r²SCAN run on V2Sr3O3S4 (P63), (12-30)-oriented surface, terminated by Sr (out of Sr2O), with O, S, O (out of OS), S (out of OS), VS, SrO (out of Sr2O) and S beneath finished: on-site magnetic moment μ of the outermost V atoms = 0.00 μ_B